Simulation summary

Ru2Al3(110) surface, Os2Al3 prototype, beneath a thin Al2O3 film quenched from the melt, surface cell of 155 Å², layer of 51 atoms/nm², ensemble average over 2 samples by PBEsol + Boltzmann transport (remark: the same calculation in r2SCAN missed its lab check on pure metals; a learned potential made the layer) => 1 - p (0 for a specular surface) 0.854, resistivity increase due to surface scattering times film thickness, per surface, for thick films, averaged over the direction of current flow 42.29 μΩ cm nm, surface-scattering contribution to the resistivity–thickness product per surface, thick-film limit, current along [1-10] 29.40 μΩ cm nm, surface-scattering contribution to the resistivity–thickness product per surface, thick-film limit, current along [001] 55.19 μΩ cm nm
reaction Ru(tmm)(CO)3* + O* → Ru(tmm)(CO)2* + CO2* on Ru(10-11), tmm: trimethylenemethane by rev-vdW-DF2 (remark: this method missed its lab check; only an estimate, as no saddle converged) => barrier height from the separately adsorbed reactants 1.88 eV
the gas-phase dissociation TaClBr2⁻ → TaBr2 + Cl⁻ by ωB97M-V//ωB97X-D3(BJ) (remark: not checked against measurements; a ground state's spin is unsure) => dissociation energy (T = 0 K) 2.83 eV
diamond cubic silicon, Al–Cr defect pair (Al_Si–Cr_i), charge +1, spin 2, about Cs symmetry, nucleus: Al with 4 Si at 2.36 to 2.55 Å and 1 Cr at 2.48 Å, part of the defect, 2.48 Å from the atom with the most spin by HSE06 hybrid DFT (remark: the isotropic part lacks core polarization) => ²⁷Al isotropic hyperfine coupling constant -11.1 MHz, b(²⁷Al) = (A∥ − A_iso)/2 -2.89 MHz
4H-silicon carbide (P6_3mc), interstitial Si, total spin moment of 0 μB in the +4 charge state and 1 μB in the +3 charge state, with a metastable structure in the +4 charge state by r2SCAN meta-GGA (remark: one charge is never the lowest (negative U); one charge would lose its carrier to a band; such values missed their lab check) => Franck–Condon shift dFC in charge state +4, from the geometry of charge state +3 0.32 eV, HR factor, q = +4, starting at the q = +3 geometry 5.9, effective mode energy in charge state +4, one-dimensional +4/+3 configuration coordinate 44 meV, Franck–Condon shift dFC in charge state +3, from the geometry of charge state +4 0.35 eV, HR factor, q = +3, starting at the q = +4 geometry 6.1, effective mode energy in charge state +3, one-dimensional +4/+3 configuration coordinate 49 meV
wurtzite gallium nitride, Ru in an interstitial position, total spin moment of 1 μB in the +1 charge state and 0 μB in the 0 charge state, with a metastable structure in the 0 charge state by r2SCAN + one-dimensional multiphonon theory with HSE06 coupling (remark: one charge is never the lowest (negative U); one charge would lose its carrier to a band; from an extrapolated curve; such values missed their lab check badly, and real capture can be far faster) => direct multiphonon hole capture cross-section at 300 K, charge state 0 2.7e-23 cm²
dissociative (e, 2e) ionization of an isolated (AlI3)2 cluster into AlI3⁺ and AlI3 by B2GP-PLYP-D3(BJ)//ωB97X-D3(BJ) (remark: not checked against measurements) => 0 K thermochemical threshold energy 10.51 eV
CoSi (cobalt monosilicide) (P2_13), F hopping between interstitial positions by r2SCAN meta-GGA (remark: not checked against measurements) => activation barrier for 3D migration neglecting zero-point vibrational energy 0.65 eV, migration energy for three-dimensional diffusion including zero-point energy 0.62 eV
NiSi (nickel monosilicide) (Pnma), P in an interstitial position, most stable site, P takes a site of Ni and pushes that atom out, P next to 3 Ni and 4 Si, host Ni displaced off the lattice sites, P taken from P2 gas by r2SCAN meta-GGA (remark: not checked against measurements) => solution energy E_sol excluding zero-point energy 1.81 eV, heat of solution with zero-point correction 1.85 eV
wurtzite Al0.75Sc0.25N doped with 16.7% Ga on the cation sites, fully relaxed, one Al28Sc12Ga8N48 SQS, uniform switching through the layered hexagonal (P6_3/mmc) structure by r2SCAN+rVV10 (remark: not checked against measurements) => ferroelectric switching barrier 166.2 meV per formula unit, ΔE between final and initial polarization states, E_final − E_initial, with dopants kept on their original sites 4.8 meV per formula unit
HI adsorbed on Si-terminated NbSi2(10-12) by detailed balance with unit sticking on r2SCAN+rVV10//rev-vdW-DF2 (remark: the same calculation in rev-vdW-DF2 missed its lab check on binding energies) => desorption rate constant at 200 °C, log10(k/s⁻¹) 11.2, desorption rate constant at 300 °C, log10(k/s⁻¹) 11.8, desorption rate constant at 400 °C, log10(k/s⁻¹) 12.1
cubic indium phosphide (F-43m), C–S defect pair (C_P–S_P), Cs-symmetric defect, net charge 0 by HSE06 at r2SCAN's lattice => average distance between the defect C and its 4 neighbouring In atoms in a supercell of 64 lattice sites sampled at a single k-point 2.225 Å
homogeneous gas reaction in which GaF3 and BH3 swap ligands to yield GaHF2 and BH2F by ωB97X-D3(BJ) => ΔrS(298 K, 1 bar) 19.5 J/(mol K), zero-point vibrational energy contribution to the heat of reaction 2.5 kJ mol⁻¹
amorphous oxide with a metal composition of In:Ga:Zn = 1:2:1, nearest metal to an H on metal at an O vacancy holding one H (charge +1) by r2SCAN ΔSCF (remark: not checked against measurements; a learned potential made the glass; without the cell's charged background, about 0.2 eV higher per unit of positive charge; some sites include a lasting rearrangement of the glass) => Ga 2p core-level shift (CLS) averaged over 8 Ga sites and referenced to the mean Ga binding energy in the defect-free film 0.00 eV, minimum Ga 2p core-level shift (CLS) across 8 Ga sites, referenced to the mean Ga binding energy in the defect-free film -0.33 eV, Ga 2p binding energy minus its mean over Ga atoms in the defect-free film, highest of 8 sites where the atom in question is Ga 0.19 eV
pair of neutral He and Hg atoms in vacuum, lowest-energy state found, with respect to the isolated atoms by scalar-relativistic CCSD(T) (remark: not checked against measurements) => interaction energy at a separation of 0.1 Å 9734.5 eV, interaction energy at a separation of 0.125 Å 6628.9 eV, interaction energy at a separation of 0.15 Å 4713.8 eV, interaction energy at a separation of 0.2 Å 2614.4 eV, interaction energy at a separation of 0.25 Å 1608.5 eV, interaction energy at a separation of 0.3 Å 1064.8 eV
pair of neutral Sb and Xe atoms in vacuum, lowest-energy state found, ratio of the interatomic potential to the unscreened nuclear repulsion by scalar-relativistic r2SCAN (remark: not checked against measurements) => Coulomb screening function at an internuclear distance of 0.35 Å 0.0874, Coulomb screening function at an internuclear distance of 0.4 Å 0.0701, Coulomb screening function at an internuclear distance of 0.45 Å 0.0568, Coulomb screening function at an internuclear distance of 0.5 Å 0.0467, Coulomb screening function at an internuclear distance of 0.6 Å 0.0314, Coulomb screening function at an internuclear distance of 0.7 Å 0.0218
the aqueous cleavage of the Zn-O bond of Zn(OH)(H2O)2-OZn(OH)(H2O)2 (a cluster model of an oxide of In, Ga, Zn or Sn, such as IGZO or ITO) by two HF, 3 further explicit waters, etchant at 1 mol/L, its parts already together, a path on which the metal first binds the new group by LC-ωPBE-D3(BJ)/SMD//B3LYP-D4 (remark: this method missed its lab check; the change with temperature is unreliable; the metal has fewer neighbors than in many solids, so may react far more easily than its film; the metal may hold too few waters; ωB97M-V's barriers on metals are below measured ones; forms with a further bridge, which can be much lower, were left out) => log10(k_Eyring/s⁻¹) per bond at 80 °C with 1 mol/L pre-associated etchant 7.2
(3-dimethylaminopropyl)dimethylindium adsorbed on amorphous InGaZnO4 with 6.9 OH per nm², adsorbed as the whole molecule, 0.86 per square nanometre by ωB97M-V//r2SCAN+rVV10 (remark: not checked against measurements; partly dissociated, with a bond stretched by over 18%; one small patch, and a learned potential made the glass; the surface is metastable, as it has a lower form; a bond of the surface opens) => E_ads (negative for stable adsorption) -1.24 eV
the reaction MoHCp(CO)* → MoH(CO)* + (Cp)* on Mo(110) by optB88-vdW//rev-vdW-DF2 (remark: this method puts whole depositions too far uphill) => reaction energy relative to isolated adsorbed species, without coadsorbate interactions 0.38 eV
gaseous V(NEtMe)4, name: tetrakis(ethylmethylamido)vanadium by binary-encounter-Bethe (BEB) theory on Hartree-Fock orbitals with an ωB97M-V threshold (remark: not checked against measurements; Hartree-Fock's electronic state may differ from DFT's) => total cross section for ionization by electron impact at 50 eV 41.5 Å², total cross section for ionization by electron impact at 70 eV 44.5 Å², total cross section for ionization by electron impact at 100 eV 43.7 Å², total cross section for ionization by electron impact at 200 eV 35.1 Å², total cross section for ionization by electron impact at 500 eV 20.7 Å², total cross section for ionization by electron impact at 1000 eV 12.6 Å²
wurtzite AlN doped with 8.33% Gd on the cation sites, (0001) film, biaxial strain ε = +2%, one quasi-random cation arrangement in an Al44Gd4N48 cell by r2SCAN+rVV10 (remark: not checked against measurements) => ε11^S (static, ⊥ c) 8.94, static relative permittivity εr along c at constant strain 10.82
the gas-phase dissociation GeH2(OH) → GeH(OH) + H by r2SCAN-D4//ωB97X-D3(BJ) (remark: not checked against measurements) => bond dissociation energy at 0 K 1.93 eV
RhSi (rhodium silicide) (P2_13), [010](001) slip, slip between atomic layers separated by 1.43 Å by LDA on r2SCAN geometries (remark: not checked against measurements) => unstable SFE with out-of-plane relaxation only 1159 mJ/m²
OH-terminated amorphous SiO2 (4.1 OH nm⁻²), reaction O-[C3H9Si]* + Si2Cl6 → O-Si(SiCl3)Cl2* + [C3H9Si]Cl at a full inhibitor layer of (dimethylamino)trimethylsilane (bound by SiMe3(NMe2) + H* → SiC3H9* + C2H7N; 2.8 per nm²), less one molecule per cell,, cell footprint 1.45 nm², gas pressure set to 10 Pa by transition-state theory on rev-vdW-DF2//r2SCAN+rVV10 (remark: not checked against measurements; a higher saddle may lie on the way; one patch of a glass that a learned potential made; the slab has a lower form; with estimated vibrations) => decadic logarithm of the rate coefficient in s⁻¹ for reaction out of the adsorbed state at 400 °C -6.0